Calculated properties

Calculations on GaAlTeS in P3m1 (biaxial ε∥ = -2.4%, (0001) plane) with PET-OMAD-S+D3(BJ) (machine-learned potential) yield a volume of 23 Å³/atom.
Calculations on BeHg₃S₂Te₂ in R3m with PET-OMat-S (machine-learned potential) yield a C44 of 12.56 GPa, a ν_VRH of 0.340, a longitudinal acoustic velocity (polycrystalline average) of 3.014 km s⁻¹, a vt (polycrystal) of 1.483 km s⁻¹ and a Debye characteristic temperature from elastic data of 163.0 K.
Calculations on MoGeAs in P4/nmm with PBEsol yield a ρλ figure of merit for c-axis transport of 15.99 10⁻¹⁶ Ω m².
Calculations on Mg₃Zn₂S₅ in R-3m with GW (G0W0@r²SCAN) yield a theoretical band gap of 2.8 eV.